DFT (r2SCAN) run on zirconium titanium nitride ZrTi2N2 (R-3m) finished: formation energy = -1.61 eV per atom
DFT (r2SCAN) run on AgSi29N40 (P1) finished: shear modulus = 116 GPa, Young's modulus = 299 GPa
DFT (r2SCAN) run on Ce-Ni-Ga compound CeNiGa2 (Cmmm) finished: formation energy = -0.65 eV per atom
DFT (r2SCAN) run on Mn-Pd-Cu compound Mn2Pd6Cu (P4_2/mnm), (201)-oriented surface finished: surface energy = 1.67 J/m²
hybrid DFT (HSE06) run on PrAsO3 (P2_1/c) (remark: 4f levels left out) finished: theoretical band gap = 4.33 eV
hybrid DFT (HSE06) run on barium bismuth oxide BaBi2O4 (C2/m) finished: theoretical least direct gap = 4.05 eV, density = 6.49 g/cm³, energy above competing phases = -35 meV/atom
DFT (r2SCAN) run on promethium silicide Pm3Si5 (Fdd2) finished: bulk modulus = 85 GPa
the study of adsorption in HSE06 (starting from r2SCAN's structures) run on CuGa3As2Te2 (P-4m2), (001)-oriented surface finished: adsorption energy of CO by HSE06 = -0.58 eV
r2SCAN+rVV10 run on Zr-Nb-Ga compound ZrNbGa (I4/mmm) finished: formation energy = -0.52 eV per atom
DFT (r2SCAN) run on scandium arsenide ScAs5 (P2_1/m) finished: volume = 22.4 Å³ per atom
DFT (r2SCAN) run on Li-Rh-Bi compound LiRh2Bi (Fm-3m), (110)-oriented surface finished: surface energy = 0.97 J/m²
r2SCAN+rVV10 run on CuGaTeS (I212121) finished: bulk modulus = 70 GPa